Task: estimate the PET-OMat-S (machine-learned potential) result for BiZnMgK3O6 (C2, No. 5).
Answer: Hill-averaged shear modulus GH 41.74 GPa, Young's modulus E in the Hill approximation 106.9 GPa, ν (Hill average) 0.281, longitudinal wave speed cL in a polycrystal 5.256 km/s, isotropic aggregate VS 2.902 km/s and Debye temperature derived from elastic moduli 396.7 K